First-principles data

[r2SCAN] CrMn2Ni (Fm-3m, No. 225), (001) biaxial strain, ε = +1.2% (remark: without LO-TO splitting): highest phonon wavenumber at q = 0 (without LO–TO splitting) = 280 cm-1
[LDA] V2SSe2Te (P3m1): average DOS within approximately ±0.2 eV of the Fermi level = 0.891 states/eV per atom, largest atomic spin magnetic moment = 0.023 Bohr magnetons
[HSE06] MgScPtAu (F-43m, No. 216): lowest Γ-point phonon frequency excluding acoustic modes (imaginary reported as negative) = 63.30 cm-1
[HSE06] La2RhAuC (P4/mmm, No. 123): average DOS within approximately ±0.2 eV of the Fermi level = 0.368 states/eV per atom, Voigt–Reuss–Hill shear modulus = 41.84 GPa, Young's modulus E in the Hill approximation = 110.3 GPa, elastic stiffness coefficient c11 = 169.5 GPa, elastic stiffness coefficient c12 = 50.15 GPa, elastic stiffness coefficient c13 = 46.11 GPa
[r2SCAN] NbP (R3m, No. 160), at the lattice parameters of ZrP: average DOS within approximately ±0.2 eV of the Fermi level = 0.957 states/eV per atom, mean carrier speed at the Fermi energy = 3.504 10⁵ m/s, direction-averaged Drude plasma frequency = 4.436 eV, ω_p (basal plane) = 4.209 eV, c-axis Drude plasma frequency = 4.859 eV, orientationally averaged ρλ figure of merit = 9.742 10⁻¹⁶ Ω m²
[PBEsol] La2Pd2Si (Immm, No. 71): volume per atom = 21.5 Å³ per atom
[MACE-MPA-0 (machine-learned potential)] NbNiAs (P-62m, No. 189): volume per atom = 14.4 Å³ per atom
[GAM] Sr2HfPtO6 (C2/m) (remark: doubtful: it includes the strain energy of another functional's geometry): ΔH_f = -2.07 eV atom⁻¹